{"compound": "NbMoIr2Al4", "space_group": "P-4m2", "method": "PET-OMat-S (machine-learned potential)", "elastic constant C11 [GPa]": 161.9, "elastic constant C12 [GPa]": 166.0, "elastic constant C13 [GPa]": 123.1, "elastic constant C33 [GPa]": 228.1, "elastic constant C44 [GPa]": 61.21}
{"compound": "rhombohedral TiV5C3", "space_group": "R3, #146", "method": "PBEsol", "remark": "doubtful: the cell is unstable against strain in DFT", "elastic constant C11 [GPa]": 438.4, "elastic constant C12 [GPa]": 132.6, "elastic constant C13 [GPa]": 93.25, "elastic constant C33 [GPa]": 436.1, "elastic constant C44 [GPa]": -65.02}
{"compound": "YV2Sn2", "space_group": "I4/mmm", "method": "PBEsol", "remark": "doubtful: the cell is unstable against strain in DFT", "elastic constant C11 [GPa]": 95.85, "elastic constant C12 [GPa]": 119.9, "elastic constant C13 [GPa]": 82.10, "elastic constant C33 [GPa]": 197.6, "elastic constant C44 [GPa]": 52.60}
{"compound": "BiScO2S", "space_group": "P4mm", "method": "BEEF-vdW", "elastic constant C11 [GPa]": 160.3, "elastic constant C12 [GPa]": 69.79, "elastic constant C13 [GPa]": 61.99, "elastic constant C33 [GPa]": 113.3, "elastic constant C44 [GPa]": -16.80}
{"compound": "CuZn2Ga", "space_group": "P4/mmm", "method": "PET-MAD-S 1.6 (machine-learned potential)", "elastic constant C11 [GPa]": 77.61, "elastic constant C12 [GPa]": 91.99, "elastic constant C13 [GPa]": 74.12, "elastic constant C33 [GPa]": 184.3, "elastic constant C44 [GPa]": 56.75}
{"compound": "CaAg2S2", "space_group": "I4/mmm", "method": "PBEsol", "remark": "doubtful: the cell is unstable against strain in DFT", "elastic constant C11 [GPa]": 77.51, "elastic constant C12 [GPa]": 102.1, "elastic constant C13 [GPa]": 43.52, "elastic constant C33 [GPa]": 132.8, "elastic constant C44 [GPa]": -14.81}
{"compound": "tetragonal silver bismuth tungstate", "space_group": "I-4, #82", "method": "MACE-MPA-0 (machine-learned potential)", "elastic constant C11 [GPa]": 90.04, "elastic constant C12 [GPa]": 81.34, "elastic constant C13 [GPa]": 49.01, "elastic constant C33 [GPa]": 99.27, "elastic constant C44 [GPa]": 3.41}
{"compound": "tetragonal K3NaO2", "space_group": "P-4m2, #115", "method": "PBEsol", "remark": "doubtful: the cell is unstable against strain in DFT", "elastic constant C11 [GPa]": 43.79, "elastic constant C12 [GPa]": 44.45, "elastic constant C13 [GPa]": 13.90, "elastic constant C33 [GPa]": 73.21, "elastic constant C44 [GPa]": -15.88}
{"compound": "hexagonal KVI3", "space_group": "P6_3/mmc, #194", "method": "PBEsol", "remark": "not the ground state", "elastic constant C11 [GPa]": 27.00, "elastic constant C12 [GPa]": 11.39, "elastic constant C13 [GPa]": 7.01, "elastic constant C33 [GPa]": 28.49, "elastic constant C44 [GPa]": -4.40, "largest spin moment on one atom [μB]": 2.693}
{"compound": "trigonal RbLiAg2Te2", "space_group": "P-3m1, #164", "method": "PBEsol", "remark": "doubtful: the cell is unstable against strain in DFT", "elastic constant C11 [GPa]": 61.04, "elastic constant C12 [GPa]": 31.67, "elastic constant C13 [GPa]": 14.34, "elastic constant C33 [GPa]": 42.68, "elastic constant C44 [GPa]": -13.50}
{"compound": "tetragonal NbRhNi", "space_group": "I4mm, #107", "method": "PET-OMat-S (machine-learned potential)", "elastic constant C11 [GPa]": 219.8, "elastic constant C12 [GPa]": 230.9, "elastic constant C13 [GPa]": 148.8, "elastic constant C33 [GPa]": 321.7, "elastic constant C44 [GPa]": 72.13}
{"compound": "rhombohedral La2Sn2Te", "space_group": "R-3m, #166", "method": "PET-OMat-S (machine-learned potential)", "elastic constant C11 [GPa]": 63.41, "elastic constant C12 [GPa]": 57.15, "elastic constant C13 [GPa]": 34.38, "elastic constant C33 [GPa]": 61.75, "elastic constant C44 [GPa]": 24.99}